At the PBE+U level, the lithium silver chromium oxide LiAg2CrO3 (space group P42/mnm) shows a volume of 13.8 Å³/atom.